First-principles data

bare Cu(111) surface relative to amorphous SiO2 with 4.1 OH nm⁻², initial uptake of Hf(NO3)4 after the inhibitor butanethiol (100 Pa; a layer with a one-molecule gap in each cell wherever it stays), precursor gas at 10 Pa by transition-state theory on rev-vdW-DF2//r2SCAN+rVV10 (no better than guessing on published processes) (remark: this method missed its lab check on sticking probabilities; first steps on ideal surfaces, not a film's selectivity; one patch of a glass that a learned potential made; the slab has a lower form; this approach missed its lab check on selectivity; uptake on Cu(111) is rough) => log10(R_Cu(111)/R_SiO2) for uptake at 150 °C -19.3, log10(R_Cu(111)/R_SiO2) for uptake at 250 °C -15.3